TaSi2(10−11) covered by Ce(001) by r2SCAN+rVV10 => interface spacing 1.50 Å
α-Bi2Ti4O11(100) with an orthorhombic Ag3Sn(001) overlayer by r2SCAN+rVV10 => shortest distance across the interface 2.17 Å, interfacial dipole energy 0.38 eV
film of cubic GaP(110) on cubic AlAs(110) by r2SCAN+rVV10 with HSE06 band edges (remark: this method missed its lab check) => CBM of the film relative to the substrate 0.26 eV
a-Ta0.8Al0.2O2.3/4H-SiC insulator-semiconductor interface by r2SCAN (remark: a learned potential made the glass) => gate dielectric density 6.375 g/cm³, ε∞ of the gate dielectric 3.744
hexagonal InN(10-10) with an α-Ti2Se(010) overlayer by r2SCAN+rVV10 => shortest distance across the interface 1.93 Å, interfacial dipole energy -0.77 eV
a-HfO2/InGaSb2 insulator-semiconductor interface by dielectric-dependent PBE0 (remark: a learned potential made the glass; this method failed its lab check) => theoretical dielectric film band gap (Eg) 6.233 eV
α-SrTa2O6(100) with a cubic ScAs(100) overlayer by r2SCAN+rVV10 (remark: this method failed a lab check: work of separation) => work of separation 0.90 J/m^2
film of rhombohedral CdCN2(11-20) on hexagonal MoS2(0001) by r2SCAN+rVV10 with HSE06 band edges => VBM of the film relative to the substrate 0.41 eV, CBM of the film relative to the substrate 2.56 eV